DFT results

In₀.₆₈₇₅Al₀.₁₂₅Ga₀.₁₈₇₅As/In₀.₅₆₂₅Ga₀.₄₃₇₅As interface grown on InP(001) by HSE06 + SOC → barrier height for electrons going from the first layer to the second layer -0.075 eV, barrier height for holes going from the first layer to the second layer -0.032 eV, calculated energy gap of the first layer 0.708 eV, calculated energy gap of the second layer 0.601 eV
S_Si substitutional impurity at the NiSi₂(110)∥Si(110) interface, 1.59×10¹⁴ cm⁻² by HSE06 (remark: an idealized interface; the same calculation in r2SCAN failed its lab check) → barrier height for electrons (ΦB,n) 0.35 eV, p-type Schottky barrier height 0.80 eV